Calculated properties

According to DFT (PBE), PbCdSeTe [#25] has a hole effective mass (harmonic mean over directions) of 0.566 mₑ.
According to optB88-vdW, Ta2O5 [Pmm2] (+0.75% shear strain between [001] and [100]) has a hole effective mass (harmonic mean over directions) of 1.806 mₑ, a strain energy per atom of 0.150 meV per atom and a τ of 0.508 GPa.
At the DFT (LDA) level, ordered In$_{0.5}$Ga$_{0.5}$S [#156] shows a hole effective mass (harmonic mean over directions) of 0.385 mₑ.
At the r²SCAN+D3(BJ) level, BST50 (BaSrTi$_2$O$_6$) [#123] (remark: doubtful) shows a hole effective mass (harmonic mean over directions) of 1.191 mₑ.
At the optB88-vdW level, Ba$_3$Ti$_2$PbO$_9$ [#65] shows a hole effective mass (harmonic mean over directions) of 1.339 mₑ.
At the DFT (PBEsol) level, Mg$_2$Cd$_3$Zn$_3$O$_8$ [#156] (+2.4% uniaxial strain along [0001]) (remark: doubtful: the gap is so narrow that the bands may be inverted) shows a hole effective mass (harmonic mean over directions) of 0.493 mₑ.
According to vdW-DF2, ordered In$_{0.5}$Ga$_{1.5}$O$_3$ [#8] (-3% uniaxial strain along [100]) (remark: doubtful) has a hole effective mass (harmonic mean over directions) of 3.342 mₑ.
According to r²SCAN+rVV10, WMo$_3$S$_6$Se$_2$ [#25] has a hole effective mass (harmonic mean over directions) of 0.765 mₑ.
At the DFT (PBE) level, ordered Na$_{0.25}$Rb$_{0.75}$H [#47] (+1% uniaxial strain along [010], other dimensions held) (remark: doubtful) shows a hole effective mass (harmonic mean over directions) of 0.873 mₑ.
According to DFT (PBE), orthorhombic tridymite (SiO2) [C2221] (+1% uniaxial strain along [100]) (remark: doubtful) has a hole effective mass (harmonic mean over directions) of 2.262 mₑ.
According to DFT (PBE), LaBiGa$_2$O$_6$ [#123] (at 6 GPa) (remark: doubtful) has a hole effective mass (harmonic mean over directions) of 1.279 mₑ.
At the SCAN level, fluorite calcium fluoride shows a hole effective mass (harmonic mean over directions) of 1.975 mₑ.
At the DFT (PBE) level, Ga4AlP5 [Imm2] (-0.5% biaxial strain in the (010) plane) shows a hole effective mass (harmonic mean over directions) of 0.233 mₑ, a strain energy per atom of 0.615 meV per atom and a mean biaxial stress (tension positive) of -0.868 GPa.
According to DFT (r2SCAN), In$_2$Ga$_3$Sb$_3$N$_8$ [#6] (remark: doubtful: the gap is so narrow that the bands may be inverted) has a hole effective mass (harmonic mean over directions) of 1.569 mₑ.
According to DFT (PBE), γ-tellurium dioxide (+2% biaxial strain in the (100) plane, other dimensions held) has a hole effective mass (harmonic mean over directions) of 3.485 mₑ, a strain energy per atom of 1.103 meV per atom and a mean biaxial stress (tension positive) of 0.763 GPa.
According to GFN1-xTB (tight binding), B$_5$NP$_4$ [#8] (-3% uniaxial strain along [010]) has a hole effective mass (harmonic mean over directions) of 0.294 mₑ, a strain energy per atom of 10.93 meV per atom and a uniaxial tensile stress (negative in compression) of -11.38 GPa.